First-principles data

r²SCAN+rVV10 predicts that the band of the Si-O stretch of OH bonded to Si (the lower in wavenumber of 2 such; one mode per cell) at the reacting site after the step O-H* + Mo(NtBu)2(NMe2)2 → O-Mo(NtBu)2(NMe2)* + HNMe2 on α-cristobalite SiO2(101) with 4.9 single silanols per nm² (1.6 nm² cell) (remark: such values missed their lab check in r2SCAN+rVV10; the product may have lower forms) has a harmonic frequency of 906 cm-1 and a vibrational wavenumber in the harmonic approximation with hydrogen exchanged for deuterium of 910 cm-1.